Simulation summary

Nb2Ta2Ti3N7 (space group Cm) by DFT (PBEsol) -> D(E) averaged from about 0.4 eV below to about 0.4 eV above E_F 0.508 states/eV per atom
K2Li2HfSe4 (space group C2/m) by DFT (PBEsol) -> bulk elastic modulus 34 GPa